DD-PBE0 predicts that substitutional N at the O site in amorphous InGaZnO₄ (original O-site coordination: 1 Ga + 3 In at 1.83, 2.11, 2.18 and 2.27 Å, respectively) (remark: a learned potential made the glass; not checked against measurements, and a related check on crystals missed; a single hole may be bound too weakly; one site in one model) has an effective correlation energy U_eff of -0.59 eV.
r²SCAN predicts that interstitial H near the interface of SiO2 on the polar faces of 4H-SiC (model 3) (5.0 Å into the 4H-SiC from interface 1, the Si face, (0001), of 4H-SiC against SiO2, bonded to 1 C + 1 Si at charge +1, bonded to 4 Si at charge -1) (remark: one site in one model; its depth differs with its charge; the same calculation in HSE06 missed its lab check) has an effective correlation energy U (negative for negative-U behavior), charge state 0 of -1.33 eV.